formula & space group & case & theory & remark & result \\
\hline
NaHg & Cmcm & - & r²SCAN & - & density of states at the Fermi energy 0.35 per eV per atom \\
Li2Y2Ge3 & Cmcm, orthorhombic & - & r²SCAN & - & real part ε1 of the complex permittivity for 633 nm light 10; imaginary dielectric function ε2(633 nm) 19 \\
CsNaUCl6 & P-31c, trigonal & - & r²SCAN+U & - & Vzz at the Cs nucleus -3.43 ×10²¹ V/m²; η of the EFG at Cs 0.00; magnitude of CQ(Cs) 0.285 MHz; highest NQR transition frequency for Cs 0.061 MHz; Vzz at the Na nucleus 0.074 ×10²¹ V/m²; η of the EFG at Na 0.00 \\
BaSrZr2O6 & P4/mmm, tetragonal & - & HSE & - & calculated minimum direct energy gap 5.12 eV; calculated electronic band gap Eg with SOC included 4.74 eV \\
NiSn(BO3)2 & R-3, rhombohedral & - & r²SCAN+U & - & average volume of nickel atoms by Bader partitioning 8.9 Å^3; average volume of tin atoms by Bader partitioning 9.7 Å^3; average volume of boron atoms by Bader partitioning 1.5 Å^3; average volume of oxygen atoms by Bader partitioning 12.2 Å^3 \\
Bi3IrO7 & P-1, triclinic & - & r²SCAN & - & logarithmic derivative of the magnetic moment with respect to volume 1.93; B 80.7 GPa \\
Li2AcUF8 & I-4 & - & r²SCAN+U shifted to the HSE06 gap & - & n(E ⊥ c) at 589 nm 1.56; nc(589 nm) 1.59 \\
Mg2PdAg5 & Pbam, orthorhombic & - & r²SCAN & - & average volume of magnesium atoms by Bader partitioning 6.0 Å^3; average volume of palladium atoms by Bader partitioning 21.9 Å^3; average volume of silver atoms by Bader partitioning 20.4 Å^3 \\
SrPtCuAs2 & P4/nmm & - & r²SCAN & - & Vzz at the Sr nucleus 2.14 ×10²¹ V/m²; η of the EFG at Sr 0.00; magnitude of CQ(Sr) 15.8 MHz; highest NQR transition frequency for Sr 2.63 MHz; Vzz at the Cu nucleus 0.09 ×10²¹ V/m²; η of the EFG at Cu 0.00 \\
CaLa2Si2 & P4/mbm, tetragonal & - & r²SCAN & - & partial DOS of Ca 3d states at EF per eV and Ca atom 0.18; partial DOS of La 5d states at EF per eV and La atom 0.54; partial DOS of La 4f states at EF per eV and La atom 0.039; partial DOS of Si 3p states at EF per eV and Si atom 0.093 \\
Cd2Sn2Sb3As & C2, monoclinic & 119Sn Mössbauer spectrum & r²SCAN+rVV10 & - & Sn isomer shift relative to CaSnO3 or SnO2 1.94 mm/s; quadrupole splitting (QS) at the Sn site 0.15 mm/s; Vzz at the Sn nucleus -1.62 ×10²¹ V/m²; η of the EFG at Sn 0.82 \\
half-Heusler MgCuBi & - & - & r²SCAN & - & average volume of magnesium atoms by Bader partitioning 7.0 Å^3; average volume of copper atoms by Bader partitioning 20.6 Å^3; average volume of bismuth atoms by Bader partitioning 36.7 Å^3 \\
CaMgGa2 & Pnma, orthorhombic & - & r²SCAN & - & L* (CIELAB colour) 77; CIELAB red-green coordinate a* 4; CIELAB b* (+ yellow, − blue) -2; CIE 1976 a,b chroma 4 \\
Sm2Te2S & Cmcm, orthorhombic & - & HSE & 4f levels left out & calculated minimum direct energy gap 1.19 eV; calculated electronic band gap Eg with SOC included 0.44 eV; calculated direct gap Eg,dir with spin-orbit coupling included 1.13 eV \\
NiSnSe4 & C2/m, monoclinic & - & r²SCAN+rVV10 & - & absorption cross section per unit volume of a small sphere in water from 400 to 700 nm 19 μm²/μm³; absorption cross section per unit volume of a small sphere in water from 700 to 1350 nm 4.0 μm²/μm³ \\
GaGeBr & Cmcm & - & r²SCAN+rVV10 & - & dNN(Ga–Ge) 2.43 Å; dNN(Ga–Br) 2.54 Å \\